the study of adsorption in HSE06 (starting from r2SCAN's structures) run on (011)-oriented Mg4NiSn surface (Immm) finished: HSE06 adsorption energy of OH = -1.63 eV
the study of adsorption in HSE06 (starting from r2SCAN's structures) run on (011)-oriented Ca6Pd5 surface (Immm) finished: HSE06 adsorption energy of OH = -1.86 eV, HSE06-calculated oxygen adsorption energy ΔE_O = -1.47 eV, HSE06 adsorption energy difference E_ads(O) − E_ads(OH) = 0.39 eV
the study of adsorption in HSE06 (starting from r2SCAN's structures) run on BaV2O6 (barium metavanadate) (C222), (001) face finished: HSE06 adsorption energy of OH = 2.26 eV
the study of adsorption in HSE06 (starting from r2SCAN's structures) run on (101)-oriented La3SbO7 surface (Cmcm) finished: HSE06 adsorption energy of OH = 0.52 eV